Simulation summary

LiMgLa2Ru2Si4 [C222] | r2SCAN+rVV10 | mean density of states in a window of roughly ±0.2 eV centred on E_F: 0.694 states/eV per atom
SrCaSe4 [P4/mmm] | DFT (r2SCAN) | mean density of states in a window of roughly ±0.4 eV centred on E_F: 0.351 states/eV per atom
Sn2Te3 [No. 1], +1% (001) biaxial strain | DFT (PBEsol) | ΔE vs. the undeformed cell: 1.005 meV/atom | ⟨σ_∥⟩ (tension positive): 0.530 GPa
Ta3FeNi [Cmme] | DFT (r2SCAN) | total magnetic moment per atom: 0.3 μ_B/atom